Within r2SCAN, a small electron polaron in antiperovskite Mg3BiN (remark: no self-trapped carrier was found) is found to have a trapping energy of 0.00 eV.
Within r²SCAN+rVV10, a small electron polaron in ScSbSe3 [No. 11] (remark: no self-trapped carrier was found) is found to have a trapping energy of 0.00 eV.
Hole self-trapping in YMo2SbO9 [No. 15] was studied in r2SCAN, where its trapping energy equals 0.73 eV, its E_t − E_v equals 1.65 eV, its lattice distortion energy equals 0.92 eV and its barrier height for site-to-site hopping equals 0.34 eV.
Within r2SCAN, a small electron polaron in BaAuSF [No. 67] is found to have a trapping energy of 0.08 eV, an energy level below the conduction band minimum of 1.05 eV and a lattice distortion energy of 0.97 eV.
A small electron polaron in Ag2ZnSiS4 [No. 7] was studied in r2SCAN (remark: no self-trapped carrier was found), where its trapping energy equals 0.00 eV.
Within r2SCAN, a small electron polaron in Ca2ZnO3 [No. 36] (remark: no self-trapped carrier was found) is found to have a trapping energy of 0.00 eV.
Within r2SCAN, a small electron polaron in Ba2LaAg5S6 [No. 12] (remark: no self-trapped carrier was found) is found to have a trapping energy of 0.00 eV.
Within r2SCAN, hole self-trapping in SrGa2O4 [No. 14] is found to have a trapping energy of 1.20 eV, an E_t − E_v of 2.88 eV and a lattice distortion energy of 1.68 eV.
A self-trapped hole in coesite (SiO2) [C2/c] was studied in r2SCAN, where its trapping energy equals 0.60 eV, its E_t − E_v equals 1.96 eV and its lattice distortion energy equals 1.36 eV.
Within r²SCAN+rVV10, hole self-trapping in P2S7 [No. 14] is found to have a trapping energy of 0.07 eV, an E_t − E_v of 0.79 eV and a lattice distortion energy of 0.72 eV.
Hole self-trapping in Cu2HfTe2S [No. 12] was studied in r2SCAN (remark: no self-trapped carrier was found), where its trapping energy equals 0.00 eV.
Within r²SCAN+rVV10, a self-trapped hole in Ga2AlSb3 [I-4m2] (remark: no self-trapped carrier was found) is found to have a trapping energy of 0.00 eV.
Within r2SCAN, hole self-trapping in changchengite (BiIrS) (remark: no self-trapped carrier was found) is found to have a trapping energy of 0.00 eV.
Hole self-trapping in GeNb2Te4 [No. 14] was studied in r²SCAN+rVV10 (remark: no self-trapped carrier was found), where its trapping energy equals 0.00 eV.
A self-trapped electron in CuInTe2 [I-42d] was studied in r²SCAN+rVV10 (remark: no self-trapped carrier was found), where its trapping energy equals 0.00 eV.
Hole self-trapping in beta-Tl2TeO3 was studied in r²SCAN+rVV10, where its trapping energy equals 0.35 eV, its E_t − E_v equals 1.17 eV, its lattice distortion energy equals 0.82 eV and its barrier height for site-to-site hopping equals 0.19 eV.
Within r2SCAN, a self-trapped hole in K2HfH6 [P-62m] is found to have a trapping energy of 0.85 eV, an E_t − E_v of 2.96 eV, a lattice distortion energy of 2.11 eV and a barrier height for site-to-site hopping of 0.51 eV.
Hole self-trapping in Sr2GaNbO6 [No. 87] was studied in r2SCAN, where its trapping energy equals 0.39 eV, its E_t − E_v equals 1.46 eV, its lattice distortion energy equals 1.07 eV and its barrier height for site-to-site hopping equals 0.24 eV.
A self-trapped electron in SrCaZnP2 [Cmc21] was studied in r2SCAN (remark: no self-trapped carrier was found), where its trapping energy equals 0.00 eV.
Within r2SCAN, hole self-trapping in LaTa3O9 [No. 62] is found to have a trapping energy of 0.54 eV, an E_t − E_v of 1.60 eV and a lattice distortion energy of 1.06 eV.
Within r2SCAN, a small electron polaron in TiGeO4 [No. 14] is found to have a trapping energy of 0.13 eV, an energy level below the conduction band minimum of 0.76 eV, a lattice distortion energy of 0.63 eV and a barrier height for site-to-site hopping of 0.10 eV.
A small electron polaron in KHfS2F [No. 11] was studied in r2SCAN (remark: no self-trapped carrier was found), where its trapping energy equals 0.00 eV.
Hole self-trapping in Li3TlTiS4 [No. 215] was studied in r²SCAN+rVV10, where its trapping energy equals 0.55 eV, its E_t − E_v equals 1.19 eV and its lattice distortion energy equals 0.64 eV.
Within r2SCAN, a self-trapped hole in Sc6TeO12 [R-3] is found to have a trapping energy of 0.67 eV, an E_t − E_v of 1.92 eV and a lattice distortion energy of 1.25 eV.